When AlN<sub>4</sub>P<sub>3</sub> [Imm2] is calculated with PBE+D3(BJ) (remark: doubtful), the E<sub>form</sub> is 0.1 eV atom⁻¹.